Simulation summary

With r²SCAN, we obtain for W3MnB4 in Pmm2, orthorhombic a volume per atom of 9.9 A^3/atom. Calculations on Dy3GaS6 in Cmc21, orthorhombic with a photodiode's simulation (drift-diffusion, with HSE06's gap and AMSET on r2SCAN's bands) yield a photodetector bandwidth of 15.33 GHz, an efficiency-bandwidth product of 0.25 GHz and a saturation photocurrent density of 5189.9 A/cm². Calculations on Gd7Pt2Te2 in Imm2, orthorhombic with r²SCAN (remark: without scattering by electrons or spins; metallic, and in good metals electrons carry most of the heat; the lattice part leaves out scattering by electrons, so may be too high) yield a lattice thermal conductivity along the a axis at 300 K from the Boltzmann transport equation with r2SCAN of 1.03 W/m·K, a r2SCAN lattice thermal conductivity κ_L in the b direction at 300 K from the phonon Boltzmann equation of 0.71 W/m·K, a c-axis phonon thermal conductivity κ_ph at T = 300 K (Boltzmann transport equation, r²SCAN meta-GGA) of 0.63 W/m·K, an average lattice thermal conductivity κ_L at 300 K without isotope scattering (Boltzmann transport equation, r2SCAN) of 0.79 W/m·K and a κ_L along the highest-κ direction at 300 K (r2SCAN, BTE) of 1.03 W/m·K. Calculations on Bi2TeS2 in R3m, rhombohedral with r2SCAN+rVV10 yield a hydrostatic piezoelectric charge coefficient of 16.2 pC/N, a minimum principal strain per unit electric field along the polar axis of -0.6 pC/N, a max. piezoelectric shear coefficient d_shear of 42.8 pC/N and a max. thickness-shear k² of 3.0 %. Calculations on CuPt-ordered Ga0.5Al0.5As with perturbation theory (r2SCAN) yield an ε_inf specified in the AMSET settings of 9.7. With r²SCAN, we obtain for Y5Ge3 in P63/mcm an electron–phonon coupling constant times mean square phonon energy (r2SCAN, including any spin–orbit correction) of 72 meV² and an ω_log (r2SCAN, with any SOC correction) of 13.3 meV. With perturbation theory (r2SCAN), we obtain for GaAlSnTe in Cc, monoclinic an ε_inf specified in the AMSET settings of 13.2. Calculations on CdGaSbS in Pmn21, orthorhombic (temperature: 300, bands: hse06, carriers: holes, doping: 19) with phonons at Γ and the response to a field (r2SCAN+rVV10) yield an AMSET input static dielectric constant ε_0 of 12.4 and an effective polar phonon energy of 32 meV. Calculations on Ga-jadeite (NaGaSi2O6) with Boltzmann equation in r2SCAN yield a relative coherence contribution to the lattice thermal conductivity at 300 K (BTE, r2SCAN) of 7.00 %, a r2SCAN Boltzmann-transport lattice thermal conductivity anisotropy (highest/lowest direction) at 300 K of 1.57, a κ_lat along the lowest-conductivity axis (T = 300 K, BTE, r²SCAN) of 6.09 W/m·K, an average relative linewidth ⟨Γ/ω⟩ at 300 K from the r2SCAN phonon Boltzmann equation of 1.61 % and a mean phonon thermal conductivity at 300 K calculated with the r2SCAN functional of 7.27 W/m·K. With r2SCAN, with independent particles, we obtain for Sr2NiIr2 in P4/mbm, tetragonal a film extinction coefficient at 193 nm of 1.77, a thin-film refractive index (n) at λ = 193 nm of 1.05 and a thickness for OD 3 at 193 nm of 64 nm. With r2SCAN+rVV10, we obtain for Sc5As4Te in Immm a magnetic moment per atom of 0.00 μ_B/atom. Calculations on chalcopyrite-type LiPN2 with HSE yield a magnetic moment per atom of 0.00 μ_B/atom.